Task: estimate the PW6B95-D3(BJ)//ωB97X-D3(BJ) result for the gas-phase formation of RuH2(CO)3 and HCl from RuHCl(CO)3 and H2 by protonolysis (remark: the same calculation in ωB97M-V missed its lab check on transition metals' reaction enthalpies).
Answer: reaction enthalpy at 298 K 84.2 kJ/mol

Task: estimate the r2SCAN-D4//ωB97X-D3(BJ) result for the gas-phase protolysis WH2Cp2 + HBr → WH2CpBr + CpH (remark: the same calculation in ωB97M-V missed its lab check on transition metals' reaction enthalpies).
Answer: reaction enthalpy at 298 K 108.9 kJ/mol

Q: What does PBE0-D3(BJ)//ωB97X-D3(BJ) give for the vapor-phase protonolysis (η⁵-C5H5)Ta(CO)4 + HCOOH → Ta(HCOO)(CO)4 + CpH (remark: the same calculation in ωB97M-V missed its lab check on transition metals' reaction enthalpies)?
A: The reaction enthalpy at 298 K is 86.9 kJ/mol.

Q: What does PW6B95-D3(BJ)//ωB97X-D3(BJ) give for the gas-phase ligand exchange Hf(N(CH3)2)4 + Si2H6 → HfH(N(CH3)2)3 + CH3N(CH3)SiH2SiH3 (remark: not checked against measurements)?
A: The reaction enthalpy at 298 K is 53.3 kJ/mol.

Task: estimate the PW6B95-D3(BJ)//ωB97X-D3(BJ) result for the gas-phase silylation Co(EtCp)2 + SiH4 → Co(EtCp)(SiH3) + EtCpH (EtCpH: 1-ethylcyclopentadiene) (remark: not checked against measurements).
Answer: reaction enthalpy at 298 K 150.0 kJ/mol

Q: What does CCSD(T)//PBE0-D3(BJ) give for the gas-phase reaction PtO → Pt + O (remark: not checked against measurements; a large T1 diagnostic; the program warned about an electronic state; spin-orbit coupling is treated only roughly; a ground state's spin is unsure)?
A: The reaction enthalpy at 298 K is 364.4 kJ/mol.

Task: estimate the r2SCAN-D4//ωB97X-D3(BJ) result for the abstraction RhCl3(g) + GeH3(g) → RhCl2(g) + GeH3Cl(g) (remark: the same calculation in ωB97M-V missed its lab check on transition metals' reaction enthalpies; a ground state's spin is unsure).
Answer: reaction enthalpy at 298 K -178.6 kJ/mol

Q: What does PW6B95-D3(BJ)//ωB97X-D3(BJ) give for the gas-phase abstraction Ru(C2H5)Cp(CO)2 + F → Ru(C2H4)Cp(CO)2 + HF (remark: the same calculation in ωB97M-V missed its lab check on transition metals' reaction enthalpies)?
A: The reaction enthalpy at 298 K is -186.6 kJ/mol.

Q: What does PW6B95-D3(BJ)//ωB97X-D3(BJ) give for the gas-phase ligand exchange CrO2Cl2 + (CH3)2NNH2 → CrO2(CH3N(CH3)NH)Cl + HCl (remark: the same calculation in ωB97M-V missed its lab check on transition metals' reaction enthalpies)?
A: The reaction enthalpy at 298 K is -38.8 kJ/mol.

Q: What does r2SCAN-D4//ωB97X-D3(BJ) give for the gas-phase abstraction Co(acac)2 + NH2 → Co(CH3C(O)CHC(CH2)O)(acac) + NH3 (acac: acetylacetonate) (remark: the same calculation in ωB97M-V missed its lab check on transition metals' reaction enthalpies)?
A: The reaction enthalpy at 298 K is -63.0 kJ/mol.

Task: estimate the ωB97M-V//ωB97X-D3(BJ) result for the gas-phase silylation Rh(EtCp)(cod) + SiH4 → Rh(SiH3)(cod) + EtCpH (EtCpH: 1-ethylcyclopentadiene, cod: 1,5-cyclooctadiene) (remark: not checked against measurements).
Answer: reaction enthalpy at 298 K 178.4 kJ/mol, Gibbs energy of reaction at 100 °C and 1 bar 152.9 kJ/mol, Gibbs energy of reaction at 200 °C and 1 bar 145.8 kJ/mol, Gibbs energy of reaction at 300 °C and 1 bar 138.7 kJ/mol and Gibbs energy of reaction at 400 °C and 1 bar 131.5 kJ/mol

Q: What does CCSD(T)//ωB97X-D3(BJ) give for the gas-phase formation of TiF3I and HI from TiF2I2 and HF by protonolysis (remark: the same calculation in ωB97M-V missed its lab check on transition metals' reaction enthalpies)?
A: The reaction enthalpy at 298 K is -25.6 kJ/mol.

Q: What does PW6B95-D3(BJ)//ωB97X-D3(BJ) give for the gas-phase abstraction Ni(Me-amd)2 + CH3 → Ni(CH3NC(CH3)NCH2)(Me-amd) + CH4 (Me-amd: N,N'-dimethylacetamidinate) (remark: the same calculation in ωB97M-V missed its lab check on transition metals' reaction enthalpies; spin-contaminated)?
A: The reaction enthalpy at 298 K is -102.2 kJ/mol.

Task: estimate the PBE0-D3(BJ)//ωB97X-D3(BJ) result for the gas-phase insertion WH2Cp2 + SiF2 → WH(SiHF2)Cp2 (remark: the same calculation in ωB97M-V missed its lab check on transition metals' reaction enthalpies).
Answer: reaction enthalpy at 298 K -203.2 kJ/mol

Q: What does ωB97M-V//ωB97X-D3(BJ) give for the gas-phase protolysis Ti(N(CH3)2)3Cp + HCOOH → Ti(N(CH3)2)3(HCOO) + CpH (remark: this method missed its lab check on transition metals' reaction enthalpies)?
A: The reaction enthalpy at 298 K is -27.0 kJ/mol, the Gibbs energy of reaction at 100 °C and 1 bar is -34.0 kJ/mol, the Gibbs energy of reaction at 200 °C and 1 bar is -35.5 kJ/mol, the Gibbs energy of reaction at 300 °C and 1 bar is -36.8 kJ/mol and the Gibbs energy of reaction at 400 °C and 1 bar is -38.0 kJ/mol.

Q: What does CCSD(T)//ωB97X-D3(BJ) give for vapor-phase SiH2Cl2 addition to MoOCl3 producing Mo(SiH2ClO)Cl4 (remark: not checked against measurements)?
A: The reaction enthalpy at 298 K is -8.8 kJ/mol.